At the HSE06 hybrid DFT level, O interstitial near the a-Al<sub>2</sub>O<sub>3</sub>/β-Ga<sub>2</sub>O<sub>3</sub>(-201) interface (0.7 Å into the β-Ga2O3 from interface 1, bonded to 1 Al + 1 Ga + 1 O at charge +1, bonded to 3 Al at charge -2) (remark: one site in one model; a metastable level; the defect moves or rebonds away from this site; its depth differs with its charge; this method missed its lab check) shows a vertical level above valence band of β-Ga2O3 (charge -1 to -2) of 4.65 eV, an E(q = -2, geometry of q = -1) − E(q = -2, relaxed geometry) of 1.80 eV, a vertical level above valence band of β-Ga2O3 (charge -2 to -1) of 1.30 eV, an E(q = -1, geometry of q = -2) − E(q = -1, relaxed geometry) of 1.55 eV and a 1D configuration coordinate offset ΔQ, charge states -1/-2 of 3.9 amu^½ Å.
At the ωB97X-D3(BJ) level, the gas-phase insertion TaH3Cp2 + SiF2 → TaH2(SiHF2)Cp2 shows an activation entropy at 298 K and 1 bar relative to the separated reactants on the singlet surface of -173.3 J/(mol K) and a zero-point energy correction to the activation enthalpy from separated reactants (singlet pathway) of 6.8 kJ mol⁻¹.